We ran PBEsol on Fe2GaN3 in Imm2 and found that its mean density of states in a window of roughly ±0.2 eV centred on E_F is 0.573 states/eV per atom.
When Ga2 Pd2 Sc1 Ta1 in Pmc21 is calculated with MACE-MPA-0 (machine-learned potential), the lowest zone-center optical phonon frequency (negative if imaginary) is 66.77 cm^-1.
We ran PBEsol on chalcopyrite InGaP2 in I-42d (+3% biaxial strain in the (001) plane, other dimensions held) and found that its calculated lowest direct band-gap energy E_dir is 0.619 eV. Experimentally, unstrained Ga0.5In0.5P (alloy, F-43m) has a band gap of 1.92 eV (298 K, totally disordered alloy, near 1:1 Ga:In).
We ran rev-vdW-DF2 on ZrReS2Te2 in P-6m2 (at 1 GPa) and found that its mean density of states in a window of roughly ±0.2 eV centred on E_F is 0.943 states/eV per atom.
We ran CHGNet 0.3.0 (machine-learned potential) on ordered Ta0.5Nb0.5Al3 in C2/m (at 8 GPa) and found that its atomic volume is 15 Å³/atom.
We ran rev-vdW-DF2 on Mg1 O3 Sn2 in P4/nmm (-1.5% biaxial strain in the (001) plane) and found that its atomic volume is 17 Å³/atom.
We ran vdW-DF-cx on Be3 Cd1 S2 Te2 in R3m and found that its hole conductivity effective mass (directional harmonic mean) is 0.360 m_e.
When As1 K4 P1 Zn1 in R3m (-1.5% uniaxial strain along [11-20]) is calculated with MS2, the calculated lowest direct band-gap energy E_dir is 1.241 eV.
When Ba2 O6 Sn1 Ti1 in Amm2 (+1.6% uniaxial strain along [100]) is calculated with PBEsol (remark: without LO-TO splitting), the highest Γ-point phonon frequency is 674 cm^-1.
We ran MACE-MPA-0 (machine-learned potential) on W2MoN3 in Amm2 (-1% biaxial strain in the (001) plane) and found that its energy difference ΔE with respect to the unstrained lattice is 5.297 meV atom⁻¹ and its mean in-plane stress σ_∥ (positive = tensile) is -8.752 GPa.
We ran PBEsol on Ca1 Fe1 O6 Si2 in C2/c (spins alternating (001) planes) and found that its net magnetic moment μ is 0.0 Bohr magnetons per atom.
We ran PBEsol on Ca1 Li4 N2 in I41/amd (-1.2% biaxial strain in the (001) plane) and found that its energy difference ΔE with respect to the unstrained lattice is 2.045 meV atom⁻¹ and its mean in-plane stress σ_∥ (positive = tensile) is -1.855 GPa.